YPd₂Cu in #139
functional: DFT (r2SCAN)
resistivity times mean free path along worst axis: 17.4 ×10⁻¹⁶ Ω m²

SrGaZr₂N₄ in #63
functional: DFT (r2SCAN)
resistivity times mean free path along worst axis: 93.2 ×10⁻¹⁶ Ω m²

Ti8Sn2Sb in C2/m
functional: DFT (r2SCAN)
resistivity times mean free path along worst axis: 76.4 ×10⁻¹⁶ Ω m²

La5CoPb3 in P63/mcm
functional: DFT (r2SCAN)
resistivity times mean free path along worst axis: 92.6 ×10⁻¹⁶ Ω m²
spin polarisation of current: -63 %